Formula, Case, Theory, Remark, Result
gas-phase silylation Ru(acac)2(CO)2 + SiH2Cl2 → Ru(SiHCl2)(acac)(CO)2 + Hacac, "Hacac: acetylacetone (enol), acac: acetylacetonate", ωB97M-V//ωB97X-D3(BJ), "not checked against measurements; part of the path wasn't followed, so the barrier may be higher", "enthalpy of activation at 298 K (singlet pathway, from separated reactants) 83.3 kJ mol⁻¹"
gas-phase silylation reaction Ti(CH₃)Cl₃ + SiHCl₃ → Ti(SiCl₃)(CH₃)Cl₂ + HCl, -, PBE0-D3(BJ)//ωB97X-D3(BJ), not checked against measurements, "enthalpy of activation at 298 K (singlet pathway, from separated reactants) 170.9 kJ mol⁻¹"
the gas-phase protolysis SiHCl(CH3)2 + HCl → SiHCl2CH3 + CH4, -, CCSD(T)//ωB97X-D3(BJ), the same calculation in ωB97M-V missed its lab check on activation energies, "enthalpy of activation at 298 K (singlet pathway, from separated reactants) 164.3 kJ mol⁻¹"
the gas-phase protolysis Si(OCH3)4 + CH3CH2OH → Si(OCH2CH3)(OCH3)3 + CH3OH, -, PBE0-D3(BJ)//ωB97X-D3(BJ), the same calculation in ωB97M-V missed its lab check on activation energies, "enthalpy of activation at 298 K (singlet pathway, from separated reactants) 76.7 kJ mol⁻¹"
gas-phase reaction WCl5 + Si(NH2)(OSiH3)3 → W(NHSi(OSiH3)3)Cl4 + HCl, second reactant: a molecular model of an amino group on oxide; surface modeled: silicon oxynitride, ωB97M-V//ωB97X-D3(BJ), not checked against measurements; strong spin-orbit coupling is left out, ΔH‡(298 K) relative to separated reactants on the doublet surface -1.8 kJ mol⁻¹
the gas-phase abstraction Cu(dmap)2 + H → Cu(CH3N(CH3)CH2C(CH3)O)(dmap) + H2, dmap: 1-dimethylamino-2-propoxide, r2SCAN-D4//ωB97X-D3(BJ), the same calculation in ωB97M-V missed its lab check on activation energies; spin-contaminated, "enthalpy of activation at 298 K (singlet pathway, from separated reactants) -25.8 kJ mol⁻¹"
vapor-phase conversion of ReCl₅ to Re(N(CH₃)₂)Cl₄ by protonolysis with HN(CH₃)₂ (byproduct HCl), -, PBE0-D3(BJ)//ωB97X-D3(BJ), the same calculation in ωB97M-V missed its lab check on activation energies; strong spin-orbit coupling is left out, ΔH‡(298 K) relative to separated reactants on the triplet surface 4.4 kJ mol⁻¹
gas-phase formation of Ta(CH₃O)(NH₂)₄ and CH₃OH from Ta(CH₃O)₂(NH₂)₃ and NH₃ by protonolysis, -, PW6B95-D3(BJ)//ωB97X-D3(BJ), the same calculation in ωB97M-V missed its lab check on activation energies; the saddle lies below the separated products, "enthalpy of activation at 298 K (singlet pathway, from separated reactants) 49.8 kJ mol⁻¹"
"gas-phase protonolysis of MeCpPtMe3 by PH₃, giving Pt(CH₃)₃(PH₂) and MeCpH", MeCpH: 1-methylcyclopentadiene, PBE0-D3(BJ)//ωB97X-D3(BJ), the same calculation in ωB97M-V missed its lab check on activation energies; the saddle lies below the separated products, "enthalpy of activation at 298 K (singlet pathway, from separated reactants) 60.5 kJ mol⁻¹"
gas-phase abstraction Ru(Me-amd)2(CO)2 + OH → Ru(CH3NC(CH2)NCH3)(Me-amd)(CO)2 + H2O, "Me-amd: N,N'-dimethylacetamidinate", PBE0-D3(BJ)//ωB97X-D3(BJ), the same calculation in ωB97M-V missed its lab check on activation energies, ΔH‡(298 K) relative to separated reactants on the doublet surface -18.2 kJ mol⁻¹
gas-phase formation of Ti(NH₂NH)Cl₃ and CH₄ from Ti(CH₃)Cl₃ and N₂H₄ by protonolysis, -, ωB97M-V//ωB97X-D3(BJ), this method missed its lab check on activation energies, "enthalpy of activation at 298 K (singlet pathway, from separated reactants) 29.0 kJ mol⁻¹"
gas-phase reaction CF2C(OH)CHC(CF3)OH → CF2CCHC(CF3)O + H2O, -, ωB97M(2)//PBE0-D3(BJ), the same calculation in ωB97M-V missed its lab check on main-group barriers, ΔH‡_298 (single step) 185.1 kJ mol⁻¹
the gas-phase protolysis Pt(CH3)2(cod) + CH3CH2OH → Pt(CH3CH2O)(CH3)(cod) + CH4, "cod: 1,5-cyclooctadiene", PBE0-D3(BJ)//ωB97X-D3(BJ), the same calculation in ωB97M-V missed its lab check on activation energies, "enthalpy of activation at 298 K (singlet pathway, from separated reactants) 112.7 kJ mol⁻¹"
gas-phase reaction Cu(iPr-amd) + NH₂ → Cu(CH₃CH(CH₂)NC(CH₃)NCH(CH₃)CH₃) + NH₃, "iPr-amd: N,N'-diisopropylacetamidinate", ωB97M-V//ωB97X-D3(BJ), this method missed its lab check on activation energies; the saddle lies below the separated products, ΔH‡(298 K) relative to separated reactants on the doublet surface -50.3 kJ mol⁻¹
the gas-phase ligand exchange Ru(CH3)Cp(CO)2 + AlCl3 → RuCpCl(CO)2 + Al(CH3)Cl2, -, PW6B95-D3(BJ)//ωB97X-D3(BJ), not checked against measurements; the saddle lies below the separated products, "enthalpy of activation at 298 K (singlet pathway, from separated reactants) 23.5 kJ mol⁻¹"
gas-phase abstraction Ru(MeCp)2 + NH2 → Ru(cyclo[C(CH2)CHCHCHCH])(MeCp) + NH3, -, PW6B95-D3(BJ)//ωB97X-D3(BJ), the same calculation in ωB97M-V missed its lab check on activation energies, ΔH‡(298 K) relative to separated reactants on the doublet surface 17.3 kJ mol⁻¹
gas-phase WOF₄ + HN(CH₃)₂ ⟶ WO(N(CH₃)₂)F₃ + HF, -, r2SCAN-D4//ωB97X-D3(BJ), the same calculation in ωB97M-V missed its lab check on activation energies; the saddle lies below the separated products, "enthalpy of activation at 298 K (singlet pathway, from separated reactants) 20.8 kJ mol⁻¹"
the gas-phase protolysis Ir(acac)(cod) + H2O2 → Ir(OOH)(cod) + Hacac, "Hacac: acetylacetone (enol), acac: acetylacetonate, cod: 1,5-cyclooctadiene", PBE0-D3(BJ)//ωB97X-D3(BJ), the same calculation in ωB97M-V missed its lab check on activation energies; the saddle lies below the separated products, "enthalpy of activation at 298 K (singlet pathway, from separated reactants) 36.9 kJ mol⁻¹"
SiH(CH₂CH₃)₂(CH₃) + Zn(C₂H₅)₂ → SiH(CH₂CH₃)₃ + Zn(C₂H₅)(CH₃) (gas-phase ligand exchange), -, PW6B95-D3(BJ)//ωB97X-D3(BJ), not checked against measurements, "enthalpy of activation at 298 K (singlet pathway, from separated reactants) 168.9 kJ mol⁻¹"
Rh(CO)₄ + HCl abstraction channel of the gas-phase Cl + RhH(CO)₄ reaction, -, ωB97M-V//ωB97X-D3(BJ), this method missed its lab check on activation energies, ΔH‡(298 K) relative to separated reactants on the doublet surface -69.3 kJ mol⁻¹
gas-phase protolysis TiCpCl3 + HBr → TiCpBrCl2 + HCl, -, PBE0-D3(BJ)//ωB97X-D3(BJ), the same calculation in ωB97M-V missed its lab check on activation energies, "enthalpy of activation at 298 K (singlet pathway, from separated reactants) 41.6 kJ mol⁻¹"
gas-phase formation of In(CH₃S)Cl₂ and HCl from InCl₃ and CH₃SH by protonolysis, -, ωB97M-V//ωB97X-D3(BJ), this method missed its lab check on activation energies; the saddle lies below the separated products, "enthalpy of activation at 298 K (singlet pathway, from separated reactants) -4.2 kJ mol⁻¹"
the gas-phase abstraction Sc(N(CH3)2)3 + NH2 → Sc(CH3NCH2)(N(CH3)2)2 + NH3, -, r2SCAN-D4//ωB97X-D3(BJ), the same calculation in ωB97M-V missed its lab check on activation energies; the saddle lies below the separated products, ΔH‡(298 K) relative to separated reactants on the doublet surface -143.2 kJ mol⁻¹
the gas-phase oxidative addition Rh(CH2CHCH2)(CO)2 + SiHCl3 → RhH(CH2CHCH2)(SiCl3)(CO)2, -, PBE0-D3(BJ)//ωB97X-D3(BJ), the same calculation in ωB97M-V missed its lab check on activation energies, "enthalpy of activation at 298 K (singlet pathway, from separated reactants) -4.7 kJ mol⁻¹"
the gas-phase oxidative addition Mo(CH2CHCHCH2)2 + H2O → MoH(CH2CHCHCH2)2(OH), -, ωB97M-V//ωB97X-D3(BJ), this method missed its lab check on activation energies, ΔH‡(298 K) relative to separated reactants on the triplet surface 105.5 kJ mol⁻¹
vapor-phase conversion of Nb(CH₃)₃Cl₂ and CH₃ into Nb(CH₃)₃Cl and CH₃Cl by an abstraction mechanism, -, PW6B95-D3(BJ)//ωB97X-D3(BJ), the same calculation in ωB97M-V missed its lab check on activation energies, ΔH‡(298 K) relative to separated reactants on the doublet surface 47.5 kJ mol⁻¹
gas-phase oxidative addition Mo(EtCp)2 + CH3OH → MoH(CH3O)(EtCp)2, -, PW6B95-D3(BJ)//ωB97X-D3(BJ), the same calculation in ωB97M-V missed its lab check on activation energies, "enthalpy of activation at 298 K (singlet pathway, from separated reactants) 40.8 kJ mol⁻¹"
the gas-phase ligand exchange RhCl3 + SiH(CH3)3 → RhHCl2 + SiCl(CH3)3, -, r2SCAN-D4//ωB97X-D3(BJ), not checked against measurements; the saddle lies below the separated products; a ground state's spin is unsure, "enthalpy of activation at 298 K (singlet pathway, from separated reactants) -141.3 kJ mol⁻¹"
gas-phase oxidative addition of SiH₂Cl₂ to Pt(CH₃)₂(CO) to form Pt(SiH₂Cl)(CH₃)₂Cl(CO), -, CCSD(T)//ωB97X-D3(BJ), "the same calculation in ωB97M-V missed its lab check on activation energies; its basis overbinds saddles with such heavy atoms, so the barrier is probably too low", "enthalpy of activation at 298 K (singlet pathway, from separated reactants) -21.3 kJ mol⁻¹"
gas-phase abstraction Mo((CH3)3CN)2Cl2 + OH → Mo(CH3C(CH2)(CH3)N)((CH3)3CN)Cl2 + H2O, -, r2SCAN-D4//ωB97X-D3(BJ), the same calculation in ωB97M-V missed its lab check on activation energies, ΔH‡(298 K) relative to separated reactants on the doublet surface -34.9 kJ mol⁻¹
gas-phase formation of TaBr₂Cl₃ and HBr from TaBr₃Cl₂ and HCl by protonolysis, -, r2SCAN-D4//ωB97X-D3(BJ), the same calculation in ωB97M-V missed its lab check on activation energies, "enthalpy of activation at 298 K (singlet pathway, from separated reactants) 1.6 kJ mol⁻¹"
the gas-phase protolysis Ru(acac)2(CO)2 + HI → Ru(acac)I(CO)2 + Hacac, "Hacac: acetylacetone (enol), acac: acetylacetonate", PW6B95-D3(BJ)//ωB97X-D3(BJ) (ωB97X-V for some structures), the same calculation in ωB97M-V missed its lab check on activation energies, "enthalpy of activation at 298 K (singlet pathway, from separated reactants) 47.1 kJ mol⁻¹"